First-principles data

- trigonal CrHfCN in P3m1: DFT (PBEsol) ρ 10.69 g cm⁻³, mean distance to the closest neighbouring atom 2.107 Å, lattice parameter along the a axis 2.888 Å, unit-cell parameter c 5.516 Å, mean distance d_avg of the 6 nearest atoms from the Cr site 2.061 Å
- Ru11Mo in Pmm2: DFT (PBE) ρ 12.02 g cm⁻³, mean distance to the closest neighbouring atom 2.657 Å, lattice parameter along the a axis 2.729 Å, cell parameter along the b axis 12.93 Å, unit-cell parameter c 4.727 Å, mean distance d_avg of the 12 nearest atoms from the Mo site 2.711 Å
- fcc Cu: DFT (LDA) ρ 9.688 g cm⁻³, mean distance to the closest neighbouring atom 2.488 Å, lattice parameter along the a axis 3.519 Å, mean distance d_avg of the 12 nearest atoms from the Cu site 2.488 Å; vs measured: density 8.92 g/cm³ (fcc, 298 K), a = 3.62 Å (293 K)
- rhombohedral TiHfO4 in R-3m: DFT (PBEsol) ρ 8.159 g cm⁻³, mean distance to the closest neighbouring atom 2.069 Å, lattice parameter along the a axis 3.497 Å, unit-cell parameter c 33.48 Å, mean distance d_avg of the 8 nearest atoms from the Ti site 2.089 Å; vs measured: TiHfO4 (Pbcn): density 7.21 g/cm³